Simulation summary

1. adsorbate-free Pd(111), surface Pd atom (bonded to 9 Pd, and to C of the adsorbate; 0.1 Å above the adsorbate-free surface's top heavy atom; one of 2 alike) beside intact adsorbed aniline, surface concentration Γ = 0.95 nm⁻²: r2SCAN on r2SCAN+rVV10 geometries Bader charge of Pd (ground state) 0.05 e, Bader charge of Pd (with the core hole, counting its charge) 0.23 e
2. Ag substituting for Al at the (112)[1-10] symmetric tilt grain boundary in θ-CuAl2, substituting on the most open Al site, one solute atom per 0.83 nm²: r2SCAN meta-GGA (remark: not checked against measurements) segregation energy from a substitutional site in bulk CuAl2 (negative if bound) -0.41 eV